formula; space group; case; functional; remark; surface energy per unit area [J/m^2]
TaW2Mo intermetallic; P1, No. 1; (01-1) slab; r2SCAN; -; 3.3
gallium aluminum nitride (GaAl4N5); Cmc21, No. 36; (100) slab; r2SCAN; -; 2.3
CuV2O6; P21/c; (011) surface; r2SCAN; -; 0.5
Sr32Ge7RuN32 (010); C2, No. 5; -; r2SCAN; -; 0.9
HfZrSe2S2; P3m1; (10-14) surface; r2SCAN+rVV10; -; 0.6
Zr15Ag2Hg2Sb; R-3m; (0001) surface; r2SCAN+rVV10; -; 1.8
La2AlIrO6; P21/c; (111) surface; r2SCAN; may be polar; 1.7
hafnium niobium silicide (Hf3Nb2Si3); P63/mcm, No. 193; (11-22) slab; r2SCAN; -; 2.2
Mo2NiPt intermetallic; Pmma, No. 51; (100) slab, spin-restricted; r2SCAN; -; 2.5
scandium nickel boride (Sc3Ni7B2); R-3m, No. 166; (0001) slab, spin-restricted; r2SCAN; -; 2.1
ZnGaAl2SiN5 (10-2); P21, No. 4; -; r2SCAN; -; 2.1
sodium nickel aluminum oxide (NaNi2AlO6); P2/m, No. 10; (001) slab, spin-restricted; r2SCAN+U+rVV10; -; 0.2